With harmonic transition-state theory on RPBE//rev-vdW-DF2, we obtain for the loss of one H atom from adsorbed CH₃CH₂CH₃ to the Ru(10-15) surface, leaving CH₃CH₂CH₂* and H* (remark: the reactant is unbound in this method, so this means little) a log10(kf/s⁻¹) at 200 °C of 6.1, a log10(kf/s⁻¹) at 300 °C of 7.2 and a log10(kf/s⁻¹) at 400 °C of 8.0.